DFT results

- Nb2Mo2O11 (space group R-3m), W atom occupying a Mo lattice site (W_Mo), 1/4 substitution: r²SCANh theoretical widest gap near the Fermi level 3.391 eV, theoretical gap between filled and empty levels 3.391 eV
- Pd5Se2 (space group C2/c): PBEsol bulk modulus 151 GPa
- Cs5CuAs2 (space group R-3m), Ba atom occupying a Cs lattice site (Ba_Cs) (14-fold site), 1/20 substitution: r²SCAN+D3(BJ) net spin moment of the cell 1 μB, largest spin moment on one atom 0.097 μB
- Sc2Co3Al (space group R-3m), Cd atom occupying an Al lattice site (Cd_Al), 1/4 substitution: HISS (remark: doubtful: the cells may be in different spin or electronic states, so their differences needn't come from the stated change) density of states within about 0.4 eV of the Fermi level 0.441 states/eV per atom
- CoPtNi3Al5 (space group P4mm): rVV10 density of states within about 0.4 eV of the Fermi level 0.467 states/eV per atom
- Na6OTe2 (space group P-3m1), (10-10) surface, 17.6 Å film: r2SCAN ionization potential 4.6 eV
- Nb3WMo4 (space group P4/mmm): BLYP density of states within about 0.4 eV of the Fermi level 0.601 states/eV per atom
- SrMnTeO6 (space group P312), neutral H interstitial defect (H_i), 27-site supercell: LDA net spin moment of the cell 8 μB, largest spin moment on one atom 2.450 μB
- (100)-oriented Sc4RuCo surface (space group I422), 12.5 Å thick film: r2SCAN surface energy 1.2 J/m²
- PrAgSb2 (space group P4/nmm): HSE06 net magnetic moment 0.5 μB per atom
- Sc5CuS8 (space group F-43m), neutral S vacancy (next to 4 Sc), 28-atom cell, from the pure elements: r2SCAN formation energy 4.8 eV
- (100)-oriented MoNi2Si2 surface (space group P4/mbm), 16.8 Å thick film: PBEsol work function 5.2 eV
- CoPt2Ni2Si4, (11-20)-cut slab, about 8 Å thick, with iridium in place of the outermost cobalt: PBEsol theoretical band gap 0.0 eV
- (001)-oriented FeB-type hafnium monosilicide surface, 10.4 Å thick film: PBEsol density of states within about 0.2 eV of the Fermi level 0.626 states/eV per atom
- La4AsTe3 (space group I4/mmm), Cl atom occupying a Te lattice site (Cl_Te) (site 1 of 2), 16.7% Cl substitution: r2SCAN lattice constant a 6.353 Å, lattice constant c 12.84 Å, mean distance from the doped site to its 6 nearest neighbours 3.255 Å, change in volume per atom -2.362 %
- Au5Ag6Cu (space group Immm), neutral missing Au atom (v_Au) (site 3 of 3), relative to the pure elements, supercell of 36 atoms: LDA (remark: doubtful: it includes the strain energy of another functional's geometry) formation energy 1.8 eV
- FeCo3Ga4 (space group P4/mmm), Al substituting for Ga (next to 4 Co and 4 Fe), 25% Al: r2SCAN (remark: doubtful: the cells may be in different spin or electronic states, so their differences needn't come from the stated change) lattice constant a 2.900 Å, lattice constant c 11.21 Å, mean distance from the doped site to its 8 nearest neighbours 2.493 Å, change in volume per atom -1.520 %
- ordered KNaSe0.5Te0.5 (space group P4mm), Rb atom occupying a Na lattice site (Rb_Na), 1/8 substitution: PBEsol substitution energy 0.6 eV
- Cs2SeF4Cl2 (space group I4/m): LDA (remark: doubtful: it includes the strain energy of another functional's geometry) formation energy -2.1 eV per atom
- Cs2CaZn2Se3S (space group Cm): PBEsol bulk modulus 28 GPa
- WCo2Ni, (100) film, about 9 Å thick ({110} on the underlying tetragonal axes), with Pt for the outermost Co: optB86b-vdW work function 5.5 eV
- ordered Y2Si1.5Ge0.5O7 (space group P21): HSE06 theoretical band gap 6.5 eV
- (010)-oriented AgGa2Al3 surface (space group C2/m), 13.0 Å thick film: HSE06 work function 4.1 eV
- Nb4Pt5Ge5 (space group C2), neutral Pt vacancy (7-fold site), 28-atom cell, from the pure elements: HSE06 formation energy 3.2 eV